Crystal; Symmetry; Case; Method; Result
ScSiTe₃; P3̄1m; 2D sheet, 2 layers; HSE06+D3; "average nearest-neighbor distance 2.551 Å; geometric thickness (center to center of the outermost atoms) 11.04 Å; avg. interlayer spacing 7.319 Å"
Ti6Ni2N; C2/m; (100) surface, 15.1 Å film; r²SCAN; "average nearest-neighbor distance 2.225 Å; film thickness t from the outermost nuclear positions 15.35 Å; smallest interatomic separation 2.041 Å"
Y₂Cu₂Ga (100); Cmmm; 8.1 Å film; r²SCAN; "average nearest-neighbor distance 2.628 Å; film thickness t from the outermost nuclear positions 5.995 Å; smallest interatomic separation 2.452 Å"
MnFe₂Ga (010); Immm; 4.0 Å film; PBEsol; "average nearest-neighbor distance 2.377 Å; film thickness t from the outermost nuclear positions 2.616 Å; smallest interatomic separation 2.273 Å"